compound & case & functional & remark & result \\
\hline
underdense amorphous InGaZnO$_4$ of density 4.75 g/cm³ & O atom (of a hydroxyl; neighbours Zn at 1.99 Å (which has 4 O), In at 2.12 Å (4 O), In at 2.54 Å (5 O); H at 0.968 Å; 0.97 Å from the defect) at an O vacancy holding two H (charge +2; as one H on metal and a hydroxyl; the missing O was bonded to 1 In and 3 Zn; nearest metals Zn at 1.9 Å, In at 1.9 Å, Zn at 2.0 Å, Zn at 3.1 Å and Zn at 3.2 Å) & r²SCAN ΔSCF & a learned potential made the glass; without the cell's charged background, about 0.2 eV higher per unit of positive charge & O 1s core-level binding energy shift relative to the O average in the defect-free film 2.22 eV \\
silanol-terminated SiO$_2$ (α-cristobalite, (101) face) with 4.9 single ≡Si–OH sites per nm² & O atom (in C7H12NOZr; bonded to H and Zr; accepting an H bond from O, donating an H bond to O) of the adsorbed product of the step O-Zr(C5H5)(NMe2)2* + H2O → O-Zr(C5H5)(NMe2)(OH)* + HNMe2 (earlier: ZrCp(NMe2)3 binds at O-H and loses NMe2 as HNMe2), coverage 0.61 per nm² & HSE06 ΔSCF on r²SCAN+rVV10 geometries & not checked against measurements; the product may have lower forms & O 1s binding energy shift relative to O bonded to 2 H in gas-phase H$_2$O -2.82 eV \\